Simulation summary

Calculations on CH2CH2OH adsorbed on Ir(111) precovered with 1.9 (MeCp) per nm² (1.61 nm² cell) with RPBE//rev-vdW-DF2 (remark: the same calculation in rev-vdW-DF2 missed its lab check on clean surfaces; the clean surface's cell may differ in width) yield a change in adsorption energy from the clean surface (positive if weaker) of 0.38 eV.